Computed values

compound; case; theory; remark; result
Al-Ta co-doped m-ZrO2 (P21/c), 3.12 cat% Al and 3.12 cat% Ta; cell and ions relaxed to zero stress, single Zr30AlTaO64 SQS cell; LDA; not checked against measurements; calculated E_g (counting any defect levels) 3.5 eV
layered hexagonal AlN co-doped with 25 cat% Mg and 12.5 cat% Ta, held flat; in-plane lattice fixed to that of wurtzite (0001) at +3% biaxial strain, one Al30Mg12Ta6N48 special quasirandom structure; HSE06 on r2SCAN+rVV10 geometries; this method missed its lab check; calculated E_g (counting any defect levels) 1.7 eV
wurtzite Al0.75Sc0.25N with B on 2.08% of the cation sites; stress-free, one quasi-random Al35Sc12BN48 cell, lowest unconstrained path found for polarization reversal in 48 formula units; HSE06 on r2SCAN+rVV10 geometries; -; calculated E_g (at the transition state) 4.1 eV
perovskite-structured CaHfO3; biaxially strained (001) film, ε = +3%, space group P21/m; DD-PBE0 on r2SCAN+rVV10 geometries; not checked against measurements; calculated E_g 6.5 eV
Hf0.5Zr0.5O2 in the tetragonal P42/nmc structure with Nd replacing 18.8% of the cations, charge-balanced by vacancies on 4.69% of the O sites; cell and ions relaxed to zero stress, single Hf13Zr13Nd6O61 SQS cell; HSE06 on r2SCAN+rVV10 geometries; "not checked against measurements; the tetragonal cell is distorted, and is tetragonal only on average; nearer to cubic than to tetragonal; 4f levels left out"; calculated E_g (counting any defect levels) 5.3 eV
brookite-type TiO2 in which germanium replaces 2 of the titanium atoms in 8 formula units; one quasi-random cell, stress-free, space group Pc; HSE06 on r2SCAN+rVV10 geometries; "not checked against measurements; the brookite cell's phonons weren't tested"; calculated E_g 4.0 eV
Ti-doped polar orthorhombic ZrO2 (Pca2₁) with Ti on 9.38% of cation sites; no applied stress, Zr29Ti3O64 quasirandom supercell (one configuration), homogeneous reversal via polar-spacer layer interchange; HSE06 on r2SCAN+rVV10 geometries; "the band's highest image may be no saddle; another path to the same state is lower"; calculated E_g (at the transition state) 5.2 eV
Ge-doped polar orthorhombic Hf0.5Zr0.5O2 (Pca2₁) with Ge on 6.25% of cation sites; (111) film, -2% biaxial strain, one Hf15Zr15Ge2O64 SQS, lowest-barrier unconstrained switching path found, 32 f.u.; HSE06 on r2SCAN+rVV10 geometries; -; calculated E_g (at the transition state) 5.6 eV
monoclinic (P21/c) Hf0.5Zr0.5O2 with Sc on 6.25% of the cation sites and compensating vacancies on 1.56% of the O sites; clamped to the polar phase's (001) plane at -1% biaxial strain, in its own lowest orientation, one quasi-random Hf15Zr15Sc2O63 cell; HSE06 on r2SCAN+rVV10 geometries; not checked against measurements; calculated E_g (counting any defect levels) 5.1 eV
perovskite-type SrTiO3 in which indium replaces 1 of the titanium atoms and fluorine replaces 1 of the oxygen atoms in 8 formula units; most favorable arrangement found, P1 symmetry, no external stress; DD-PBE0 on r2SCAN+rVV10 geometries; not checked against measurements; calculated E_g 3.7 eV
Si-doped polar orthorhombic HfO2 (Pca2₁) with Si on 3.12% of cation sites; cell and ions relaxed to zero stress, single Hf31SiO64 SQS cell; HSE06 on r2SCAN+rVV10 geometries; not checked against measurements; calculated E_g (counting any defect levels) 6.1 eV
SrTiO3 perovskite with 2 Y on Sr sites and 1 strontium vacancy per 8 f.u.; most stable arrangement identified, unstressed, Pmm2 (No. 25); r2SCAN+rVV10; not checked against measurements; calculated E_g 2.3 eV